We ran LDA on a freestanding sheet of indium telluride (In3Te4) in R-3m (1 layer) and found that its average DOS within approximately ±0.2 eV of the Fermi level is 0.194 states/eV per atom.

When iron nickel boride (FeNiB2) in Amm2 is calculated with PBE, the average DOS within approximately ±0.4 eV of the Fermi level is 0.434 states/eV per atom, the spin polarization around the Fermi energy is -4.58 % and the maximum local spin moment is 1.181 μ_B.

We ran PBEsol on Mn3CoPt2Ni2 intermetallic in C2/m and found that its magnetic moment per atom is 1.6 μB/atom.

When NiRhAs2Se6 in C2 is calculated with rev-vdW-DF2 (remark: doubtful: the cell and its end members may not have kept one structure), the mixing enthalpy with respect to C2/m NiAsSe3 and C2/m RhAsSe3 is 12.96 meV per atom.

When the (11-20) surface of ordered Zr0.5Ti0.5N in P-6m2 (7.6 Å film) is calculated with PBEsol, the average nearest-neighbor distance ⟨d_NN⟩ is 2.066 Å, the film thickness measured between the outermost atomic centers is 6.191 Å and the closest atom–atom distance is 1.964 Å.

When an aluminum-for-lead substitution in titanium lead sulfide (TiPb2S6) in P-3m1 (1 in 8) is calculated with PBE+D3(BJ), the substitutional energy is -2.1 eV.

We ran SevenNet-0 (machine-learned potential) on B substituting for O in NbO in Pm-3m (1 in 12) and found that its substitutional energy is 6.0 eV.

When ZnFe7 in Im-3m (far pair) is calculated with AM05 (remark: doubtful: it includes the strain energy of another functional's geometry), the pair interaction energy (negative = attractive) is -0.211 eV.

We ran RPBE on the (100) surface of R-niobium pentoxide in C2/m (19.3 Å film) and found that its electron affinity (EA) is 4.3 eV. As measured, Nb2O5 (phase not stated) has an electron affinity of 4.25 eV.

When ordered In0.5Ga0.5Sb0.5P0.5 in Cm is calculated with PET-OMat-S+D3(BJ) (machine-learned potential), the heat of formation is -0.1 eV per atom.

When calcium zirconium telluride (CaZrTe3) in Pnma is calculated with PET-MAD-S 1.6 (machine-learned potential), the average volume per atom is 31 Å³ per atom.

When the (001) surface of tantalum titanium carbide (Ta2TiC3) in I4/mmm (13.2 Å film) is calculated with PBEsol, the average DOS within approximately ±0.2 eV of the Fermi level is 0.324 states/eV per atom.

When W2Mo5 intermetallic in C2/m is calculated with PET-OMAD-S (machine-learned potential), the lowest q = 0 optical phonon frequency ν_opt (minus sign if imaginary) is 145.3 cm⁻¹.

We ran LDA on the (11-20) surface of InBP2 in R3m (7.4 Å film) and found that its electron affinity (EA) is 4.7 eV.

When a neutral vanadium vacancy (3-fold site) in tantalum vanadium nitride (Ta2VN3) in P3 (36-atom cell, from the pure elements) is calculated with PBE, the formation enthalpy is 4.4 eV.

We ran PBEsol on a fluorine-for-nitrogen substitution (site 3 of 3) in Ti3CN2 in P-1 (1 in 12) and found that its substitutional energy is -0.6 eV.